Simulation summary

crystal; space group; system; method; result
Hf4C3N; Pm-3m, cubic; spin-orbit: if heavy; the Boltzmann equation for a metal (r²SCAN, scaled by Ziman's formula, with PBEsol's spin-orbit correction); phonon-limited resistivity at 77 K by Ziman's formula in r2SCAN, with any correction for spin-orbit coupling 1.38 μΩ cm
ZnCoO2; Pmc2_1, orthorhombic; -; r²SCAN+U; energy of formation -1.47 eV/atom